We ran rev-vdW-DF2//r2SCAN+rVV10 on the reaction O-TaCl4* + AlEt3 → O-TaEtCl3* + AlEt2Cl (ligand swap with a co-reactant; following O-H* + TaCl5 → O-TaCl4* + HCl; the grafted Ta is bonded to one O and one OH of the surface) on α-cristobalite SiO2(101) with 4.9 single Si-OH groups per nm² (lateral cell area of 1.63 nm²) (remark: not checked against measurements) and found that its adsorption energy of the reactant before it reacts (negative values mean binding) is -1.15 eV, its energy of reaction between isolated reactants and isolated products is -0.28 eV, its energy of the separated products relative to the separated reactants, at the best site found is -0.44 eV, its reaction energy from separated reactants to adsorbed products, before desorption is -1.52 eV and its desorption energy E_des (gaseous product) is 1.24 eV.